DFT (PBEsol) run on In3AlP4 (space group R3m, no. 160), +0.75% shear, axes [11-20] and [0001] finished: energy relative to the unstrained cell = 0.129 meV/atom, shear stress = 0.229 GPa